First-principles data

Ca<sub>2</sub>In<sub>2</sub>Te<sub>5</sub> (calcium indium telluride) (space group No. 164) by rev-vdW-DF2 -> mass per unit volume 4.91 g/cc, energy relative to the most stable decomposition products 39 meV/atom, total DOS at the Fermi energy 0.02 per eV per atom
Sc<sub>6</sub>SbSe<sub>5</sub> (space group No. 12) by DFT (r2SCAN) -> mass per unit volume 5.13 g/cc, energy relative to the most stable decomposition products 41 meV/atom, cohesive energy E<sub>c</sub> 4.96 eV/atom, total DOS at the Fermi energy 0.55 per eV per atom
tetragonal tungsten bronze Sr<sub>3</sub>Nb<sub>5</sub>O<sub>15</sub> by hybrid DFT (HSE06) -> mass per unit volume 5.29 g/cc, energy relative to the most stable decomposition products 41 meV/atom
Ba3O (space group R-3) by DFT (r2SCAN) -> mass per unit volume 4.33 g/cc, energy relative to the most stable decomposition products 147 meV/atom, cohesive energy E<sub>c</sub> 3.49 eV/atom, total DOS at the Fermi energy 0.83 per eV per atom
Sc<sub>6</sub>Ni<sub>2</sub>Cd intermetallic (space group No. 71) by DFT (r2SCAN) -> mass per unit volume 4.53 g/cc, energy relative to the most stable decomposition products 12 meV/atom, cohesive energy E<sub>c</sub> 4.14 eV/atom, total DOS at the Fermi energy 1.12 per eV per atom
Cs<sub>2</sub>TiO<sub>3</sub> (cesium titanium oxide) (space group No. 63) by r²SCAN+rVV10 -> mass per unit volume 5.18 g/cc, energy relative to the most stable decomposition products -31 meV/atom, cohesive energy E<sub>c</sub> 5.18 eV/atom
CsCl-type LaIn (space group No. 221) by DFT (r2SCAN) -> mass per unit volume 6.80 g/cc, energy relative to the most stable decomposition products 18 meV/atom, cohesive energy E<sub>c</sub> 3.81 eV/atom, total DOS at the Fermi energy 0.42 per eV per atom
Ba<sub>2</sub>P<sub>6</sub>O<sub>17</sub> (space group No. 4) by r²SCAN+rVV10 -> mass per unit volume 3.52 g/cc, energy relative to the most stable decomposition products -3 meV/atom, cohesive energy E<sub>c</sub> 5.58 eV/atom